Q: What does PBEsol+D3(BJ) give for a neutral vacancy on the O sublattice (VO) (site 2 of 4) in SiP₂O₇ in P2₁/c (40-atom supercell, elemental reference states) (remark: doubtful: it includes the strain energy of another functional's geometry)?
A: The formation energy is 4.5 eV.

Task: estimate the PET-OMat-S+D3(BJ) (machine-learned potential) result for a neutral vacancy on the Cs sublattice (VCs) (11-fold site) in Cs₂Sb (cesium antimonide) in Pnma (48-atom supercell, Cs-rich conditions).
Answer: formation energy 0.7 eV

Q: What does GAM give for a neutral Cu-on-Sn antisite in Ag2CuSnSe4 in I-4 (32-atom cell, from the pure elements) (remark: doubtful: it includes the strain energy of another functional's geometry)?
A: The formation energy is 1.6 eV.

Task: estimate the PBEsol result for a neutral vacancy on the Hf sublattice (VHf) (site 6 of 6) in Hf₆TiC₅N₂ in Cm (42-atom supercell, elemental reference states).
Answer: formation energy 6.9 eV

Task: estimate the r2SCAN result for a neutral Te vacancy (site 1 of 3) in a sheet of PtPdTe3Se (24-atom cell, from the pure elements) (remark: doubtful: it includes the strain energy of another functional's geometry).
Answer: formation energy 1.3 eV

Q: What does LAK give for a neutral vacancy on the Pb sublattice (VPb) in KPbIrH₆ (potassium lead iridium hydride) in P3m1 (72-atom supercell, elemental reference states) (remark: doubtful: it includes the strain energy of another functional's geometry)?
A: The formation energy is 2.7 eV.

Q: What does vdW-DF-cx give for a neutral vacancy on the Ni sublattice (VNi) (next to 8 Al, 2 Ni and 2 Pt) in Ti-Pt-Ni-Al compound TiPtNi₃Al₅ in P1 (30-atom supercell, elemental reference states) (remark: doubtful: it includes the strain energy of another functional's geometry)?
A: The formation energy is 1.2 eV.

Task: estimate the WC result for the neutral Cd self-interstitial (Cdᵢ) in CdPo in F4̄3m (32-atom supercell, Cd-rich conditions) (remark: doubtful: it includes the strain energy of another functional's geometry).
Answer: formation energy 1.3 eV

Q: What does HSE06 give for a neutral Sr vacancy (site 1 of 2) in Sr8Sb5Te in I-4 (28-atom cell, from the pure elements) (remark: doubtful: it includes the strain energy of another functional's geometry)?
A: The formation energy is 3.9 eV.

Task: estimate the r²SCAN+SOC result for a neutral Pt vacancy (next to 4 Pt, 4 Ta and 4 Zn) in TaPt4Zn3 in P4/mmm (32-atom cell, from the pure elements).
Answer: formation energy 2.5 eV

Task: estimate the PBEsol result for a neutral Sr-on-Nb antisite in Sr2FeNbO6 in P21/c (40-atom cell, from the pure elements) (remark: not the ground state; doubtful).
Answer: formation energy 3.5 eV

Q: What does PBEsol give for a neutral Pt vacancy (site 3 of 3) in La4Pt3Zn in Pmm2 (32-atom cell, from the pure elements)?
A: The formation energy is 2.7 eV.

Task: estimate the PBEsol result for a neutral Te vacancy in Y2O2Te in I4/mmm (25-atom cell, from the pure elements).
Answer: formation energy 3.5 eV

Task: estimate the PET-OMat-S (machine-learned potential) result for a neutral P-on-Sb antisite defect (PSb) in Ba₂Sc₂Sb₂P in I4/mmm (35-atom supercell, elemental reference states).
Answer: formation energy 0.3 eV

Q: What does HSE06 give for a neutral Al-on-Ir antisite defect (AlIr) in Ir-Cu-Al compound Ir₂Cu₃Al₅ in C2/m (30-atom supercell, elemental reference states) (remark: doubtful: it includes the strain energy of another functional's geometry)?
A: The formation energy is 1.7 eV.

Q: What does LDA give for a neutral vacancy on the Cu sublattice (VCu) in Sc-Cu-Al compound ScCu₂Al₃ in P6/mmm (36-atom supercell, elemental reference states) (remark: doubtful: it includes the strain energy of another functional's geometry)?
A: The formation energy is 0.9 eV.